Simulation summary

[mBEEF] aluminum tin oxide AlSnO3 (P-31m), (10-11)-oriented surface, 10.8 Å thick layer: E_vac − E_CBM = 5.44 eV
[r2SCAN] yttrium gallium copper oxide YGa3Cu4O8 (C2/m): average distance between Y and its 6 nearest neighbours = 2.204 angstrom, average distance between Ga and its 6 nearest neighbours = 2.030 angstrom
[SCAN+rVV10] AgIn3As2Te2 (P-4m2), Tl_{In} center (next to 2 As and 2 Te), 1/12 substitution: theoretical HOMO-LUMO energy gap ΔE_HL = 0.000 eV
[PBEsol] Ta3Nb4 (I4/mmm), (110) surface, 7.0 Å film: work function = 4.77 eV
[HSE06] intermetallic Mg4La2PtCu (Amm2), Co_{Cu} center, 1/4 substitution (remark: doubtful: it includes the strain energy of another functional's geometry): substitution energy E_sub = 0.90 eV
[LDA] intermetallic Ca2Pd3Zn (R-3m): DOS within ~0.4 eV of E_F = 0.344 states/eV per atom
[r2SCAN] hexagonal Pd2Ge (P-62m), Bi_{Ge} center (site 1 of 2), doped with 5.56% bismuth: a-axis lattice constant = 6.749 angstrom, unit-cell edge length c = 3.486 angstrom, average distance from the dopant site to its 9 nearest neighbors = 2.705 angstrom, atomic volume change ΔΩ/Ω_0 = 1.627 %
[HISS] calcium magnesium sulfide CaMg2S3 (Immm), (010)-oriented surface, 10.8 Å thick layer: E_vac − E_CBM = 1.49 eV
[PBEsol] intermetallic Sc3RhAu2 (P4/mmm), (101)-oriented surface, 9.4 Å thick layer: theoretical bandgap = 0.00 eV
[PBEsol] Ta2Mo2Si2BC5 (P3m1), distant pair: DOS within ~0.4 eV of E_F = 0.473 states/eV per atom
[PBEsol] intermetallic Ca6RhPt (Amm2), V_{Ca}^× center (site 1 of 4), 24-site supercell: DOS within ~0.4 eV of E_F = 0.596 states/eV per atom
[HSE06] calcium tin oxide Ca2SnO4 (Pbam), Y_{Ca} center, 1/8 substitution (remark: doubtful: it includes the strain energy of another functional's geometry): substitution energy E_sub = 0.15 eV
[r2SCAN] intermetallic Ca4RhAu3 (R-3m), (10-10)-oriented surface, 4.3 Å thick layer: surface energy γ = 0.81 J/m2
[r²SCAN+rVV10] YZnNiGe2 (I-4m2): DOS within ~0.2 eV of E_F = 0.218 states/eV per atom
[r2SCAN] intermetallic SrCa2Au (P4/mmm), V_{Sr}^× center, 32 atoms per supercell, pure elements as reference: E_form = 0.50 eV
[PBEsol+SOC] indium vanadium oxide InVO4 (Pnc2), v_{V}^× center, 24-site supercell: net spin magnetic moment per cell = 4.999 μ_B, highest spin moment of any atom = 0.711 μ_B, largest absolute orbital contribution to an atom's magnetic moment = 0.006 μ_B
[MACE-MPA-0 (machine-learned potential)] nickel ruthenium silicide Ni7RuSi12 (C222): E_f = -0.24 eV per atom
[PBEsol+DMFT] Sr3MnN3 (Cmcm), neutral Sr vacancy (site 2 of 2), 28-atom cell: largest long-lived d-shell local moment in the paramagnetic state = 1.828 μ_B, max. d-shell μ_inst = 2.346 μ_B
[r2SCAN] Ca2Rh2Fe2AsP3 (C2): V/N = 15.6 A^3/atom
[r2SCAN] cesium beryllium bromide CsBeBr3 (Cmc21), Te_{Br} center (next to 2 Be), 1/18 substitution: a-axis lattice constant = 7.542 angstrom, cell parameter along the b axis = 14.71 angstrom, unit-cell edge length c = 6.327 angstrom, average distance from the dopant site to its 2 nearest neighbors = 2.449 angstrom, atomic volume change ΔΩ/Ω_0 = 3.334 %
[SevenNet-0 (machine-learned potential)] BaSrCaTaO6 (Cm): V/N = 15.3 A^3/atom
[HSE06] gold tin phosphide Au3SnP7 (P21/m), Te_{P} center (site 3 of 4), 1/28 substitution: theoretical widest band gap in the vicinity of the Fermi level = 0.287 eV, theoretical HOMO-LUMO energy gap ΔE_HL = 0.000 eV
[LDA] manganese rhodium sulfide MnRh2S4 (I41/amd), Al_{Rh} center, 1/8 substitution (remark: doubtful: it includes the strain energy of another functional's geometry): substitution energy E_sub = -1.73 eV
[HISS] TiCoNi4Al4 (Cm): DOS within ~0.2 eV of E_F = 0.260 states/eV per atom